| crystal | space group | method | volume [Å³ per atom] |
|---|---|---|---|
| ClCuLaO7Ta2 | P4/mmm, No. 123 | DFT-PBEsol | 14.5 |